According to HSE06 hybrid DFT, an O vacancy with added N near the interface of orthorhombic Hf0.5Zr0.5O2(100) on amorphous SiO2 (0.7 Å from interface 1, on the orthorhombic Hf₀.₅Zr₀.₅O₂ side) (remark: one site in one model; includes a wider rearrangement of the stack; its depth differs with its charge; this method missed its lab check) has a (+4/+3) charge transition level above the VBM of orthorhombic Hf₀.₅Zr₀.₅O₂ of 2.11 eV.